trigonal NiLaO6I (P312) by HISS (remark: doubtful) => directionally averaged hole effective mass (harmonic mean) 4.492 m₀
orthorhombic SnLiNO (Pmmn) by PBEsol => volume per atom 10.7 Å³ per atom
triclinic Pb4H6Cl10Si4 (P-1), at 3 GPa by r2SCAN+D3(BJ) => electron effective mass 0.53 m₀
NbV4Rh (F-43m), -3% uniaxial strain along [001] by LDA => calculated bandgap 0.00 eV
Pt2CoPdNi4Si4 (Fmm2) by r2SCAN => mean density of states in a window of roughly ±0.4 eV centred on E_F 0.375 states/eV per atom
Mo3CrAl2C2 (P3m1) by TPSS => mean density of states in a window of roughly ±0.2 eV centred on E_F 0.644 states/eV per atom
tetragonal AgAu2Sb (P4/mmm) by PET-MAD-S 1.6 (machine-learned potential) => volume per atom 19.8 Å³ per atom
monoclinic Zn4Cd2STe2Se3 (Cm), -3% biaxial strain in the (001) plane, other dimensions held by Stillinger-Weber (force field) => strain energy E_s 25.20 meV/atom, average in-plane normal stress (+ tensile, − compressive) -5.600 GPa
trigonal Cu5NiRh4 (P3m1), +1% biaxial strain in the (0001) plane by HSE06 => calculated bandgap 0.00 eV
rhombohedral CrFrS2 (R-3m), spins parallel by PBEsol => volume per atom 22.7 Å³ per atom
tetragonal W5Nb4 (I4/mmm), +3.6% uniaxial strain along [110], other dimensions held by r2SCAN => average nearest-neighbor distance ⟨d_NN⟩ 2.761 Å, minimum first-shell distance around Nb 2.751 Å, maximum first-shell bond length around niobium 3.412 Å
2H graphite (C), -0.75% uniaxial strain along [1-100] by rVV10 => strain energy E_s 1.647 meV/atom, axial stress under uniaxial loading (tensile positive) -7.748 GPa